Simulation summary

rhombohedral SrReF6 [R-3], Nb on the Re site, substitution level 1/4 / HSE06 (remark: doubtful) / theoretical largest eigenvalue gap in the neighborhood of the Fermi level 2.079 eV